r²SCAN run on PbCdSe2 (space group R-3m), +3% biaxial strain in the (0001) plane, other dimensions held finished: hole effective mass (harmonic mean over directions) = 0.389 m₀, strain energy = 18.25 meV per atom, half-trace of the in-plane stress tensor (compression negative) = 3.505 GPa
PW91 run on PbBPF10 (space group P-62m, no. 189) (remark: doubtful) finished: hole effective mass (harmonic mean over directions) = 5.141 m₀
GGA-PBEsol run on In3P2As (space group Cc) (remark: doubtful: the gap is so narrow that the bands may be inverted) finished: hole effective mass (harmonic mean over directions) = 0.053 m₀
SCAN run on SnSiO4 (space group Cmmm, no. 65), at 6 GPa finished: hole effective mass (harmonic mean over directions) = 1.379 m₀
GGA-PBE run on Ge2Bi2Te5 (space group Cm, no. 8), +2% biaxial strain in the (100) plane (remark: doubtful: the gap is so narrow that the bands may be inverted) finished: hole effective mass (harmonic mean over directions) = 0.402 m₀
AM05 run on MgSiN2 (space group R3m, no. 160), +3% biaxial strain in the (0001) plane, other dimensions held (remark: doubtful) finished: hole effective mass (harmonic mean over directions) = 0.795 m₀
r²SCAN run on In2GaAl3P6 (space group P-4m2), -3% biaxial strain in the (110) plane finished: hole effective mass (harmonic mean over directions) = 0.286 m₀, strain energy = 16.30 meV per atom, half-trace of the in-plane stress tensor (compression negative) = -4.067 GPa
optB88-vdW run on ScH2F (space group P4/mmm, no. 123) finished: hole effective mass (harmonic mean over directions) = 0.671 m₀
GGA-PBE run on NaBiS2 (space group R-3m), +1.6% biaxial strain in the (0001) plane, other dimensions held finished: hole effective mass (harmonic mean over directions) = 0.852 m₀, strain energy = 3.836 meV per atom, half-trace of the in-plane stress tensor (compression negative) = 1.663 GPa
GGA-PBE run on cubic perovskite KZnF3, -2.25% uniaxial strain along [001] (remark: doubtful) finished: hole effective mass (harmonic mean over directions) = 1.133 m₀
GFN1-xTB (tight binding) run on 3C-SiC (space group F-43m), +3% uniaxial strain along [110], other dimensions held finished: hole effective mass (harmonic mean over directions) = 0.731 m₀, strain energy = 12.49 meV per atom, uniaxial stress σ (positive in tension) = 11.59 GPa [observed: unstrained SiC (3C, F-43m): hole mass = 0.45 m_e]
GGA-PBEsol run on Lu4Ti3O12 (space group R-3, no. 148), -1% biaxial strain in the (0001) plane (remark: doubtful) finished: hole effective mass (harmonic mean over directions) = 0.954 m₀
r²SCAN run on SrIn2Se4 (space group Cccm, no. 66) finished: hole effective mass (harmonic mean over directions) = 0.707 m₀
GGA-PBE run on RbK2Mn2F7 (space group I4/mmm), +1.5% biaxial strain in the (001) plane (remark: not the ground state; doubtful) finished: hole effective mass (harmonic mean over directions) = 1.649 m₀
GFN1-xTB (tight binding) run on W4S7Te (space group Cm, no. 8), +1.6% uniaxial strain along [100] finished: hole effective mass (harmonic mean over directions) = 0.632 m₀, strain energy = 2.497 meV per atom, uniaxial stress σ (positive in tension) = 2.822 GPa
GGA-PBEsol run on GaNbO4 (space group P2/m, no. 10) finished: hole effective mass (harmonic mean over directions) = 1.264 m₀